Calculated properties

Compound & Space group & System & Theory & Remark & Result \\
\hline
tantalum(III) nitride (TaN) & Fm$\bar{3}$m, No. 225 & free-standing wire, 0.42 nm across and running along [111],, 10 atoms per unit cell, composition Ta$_5$N$_5$ & RPBE on rescaled r2SCAN geometries & this method missed its lab check on elements' work functions; counted from a Fermi level inside its gap & Φ 3.63 eV \\
initially bare ZrN(100), after adsorbing 2.4 O per nm² & - & 0.84 nm² cell & r2SCAN+rVV10 & a rebuilt layer, which a real surface needn't reach & surface work function 3.31 eV; work function shift with respect to the unmodified surface 1.02 eV \\
tantalum monophosphide (TaP) & I4$_1$md, No. 109 & isolated 1.14 nm thick (001) slab, 8 atomic planes, different top and bottom terminations (top: Ta), ordered array of 9 O adatoms per nm² on the upper surface & PBEsol on rescaled r2SCAN geometries & this method missed its lab check on elements' work functions & work function Φ averaged over both faces 5.35 eV \\
Ni & Fm-3m & free-standing 0.48 nm diameter [100] nanowire, 6 atoms per repeat & r2SCAN on rescaled PBEsol geometries & this method missed its lab check on elements' work functions & Φ 4.20 eV \\
tungsten monocarbide (WC) & P$\bar{6}$m2, No. 187 & free-standing wire, 1.59 nm across and running along [0001],, 54 atoms per unit cell, composition W$_{27}$C$_{27}$ & r²SCAN & this method missed its lab check on elements' work functions; magnetic here, unlike the bulk, perhaps spuriously & Φ 5.05 eV \\
osmium monosilicide (OsSi) & Pm$\bar{3}$m, No. 221 & isolated 1.87 nm thick (110) slab, number of atomic layers N = 9 & PBEsol on rescaled r2SCAN geometries & this method missed its lab check on elements' work functions & Φ 5.13 eV \\
Au(100) + 3.0 I/nm² (adsorbed on the bare surface) & - & lateral cell area of 1.34 nm² & r2SCAN+rVV10 & this method missed its lab check on level shifts & surface work function 5.15 eV; work function shift with respect to the unmodified surface 0.03 eV \\
PF$_3$ adlayer on the Al-terminated Ni$_2$Al$_3$ (10$\bar{1}$1) facet & - & simulation cell of 1.21 nm² in the surface plane & rev-vdW-DF2 & - & Φ at 4.1 adsorbates per nm² 5.54 eV; mean Bader charge per adsorbate at 4.1 per nm² -1.79 e \\
an adlayer of Al(CH3) on Al/Cu-terminated θ-CuAl2(101) & - & 1.41 nm² cell & rev-vdW-DF2 & at best metastable in rev-vdW-DF2 & Φ at 11.4 adsorbates per nm² 4.06 eV; mean Bader charge per adsorbate at 11.4 per nm² 0.26 e \\
IrAl$_3$ & P6$_3$/mmc, No. 194 & isolated 3.1 nm thick (0001) slab, 24 atomic planes, both surfaces truncated at the Al plane 1.32 Å above the next Al/Ir plane & PBEsol on rescaled r2SCAN geometries & this method missed its lab check on elements' work functions & Φ 3.77 eV \\
initially bare Si-Co-Si-trilayer-terminated CoSi$_2$(111) after adsorption of 12.8 S per nm² & - & lateral cell area of 1.10 nm² & RPBE//r2SCAN+rVV10 & a rebuilt layer, which a real surface needn't reach & surface work function 5.33 eV; work function shift with respect to the unmodified surface 0.29 eV \\
titanium disilicide (TiSi$_2$) & Fddd, No. 70 & isolated 0.87 nm thick (111) slab, a < b < c setting, 14 atomic layers, Si-terminated on both faces with the cut 0.28 Å above the next Si layer, ordered F adlayer of 4.4 atoms/nm² on the top face & PBEsol on rescaled r2SCAN geometries & this method missed its lab check on elements' work functions & work function Φ averaged over both faces 5.09 eV \\
TaC & Fm-3m & free-standing 0.64 nm thick (111) film, 5 atomic layers, both faces Ta-terminated & PBEsol on rescaled r2SCAN geometries & this method missed its lab check on elements' work functions & Φ 4.95 eV \\
Ir(111) + 1.3 O/nm² (adsorbed on the bare surface) & - & lateral cell area of 0.76 nm² & r2SCAN+rVV10 & this method missed its lab check on level shifts & surface work function 5.74 eV; work function shift with respect to the unmodified surface 0.09 eV \\
zirconium trialuminide (Al$_3$Zr) & I4/mmm, No. 139 & free-standing wire, 0.94 nm across and running along [100],, D0₂₃-type, 16 atoms per period along the axis, Al$_{12}$Zr$_4$ & r²SCAN & this method missed its lab check on elements' work functions; magnetic here, unlike the bulk, perhaps spuriously & Φ 3.78 eV \\
trimolybdenum silicide (Mo$_3$Si) & Pm$\bar{3}$n, No. 223 & isolated 0.18 nm thick (100) slab, thickness 1 atomic layer(s), Mo/Si surfaces on both sides & RPBE on rescaled r2SCAN geometries & this method missed its lab check on elements' work functions; partly reconstructed from the ideal cut & Φ 3.91 eV \\
AlOs & Pm$\bar{3}$m, No. 221 & isolated 4.03 nm thick (110) slab, number of atomic layers N = 19 & PBEsol on rescaled r2SCAN geometries & this method missed its lab check on elements' work functions & Φ 4.97 eV \\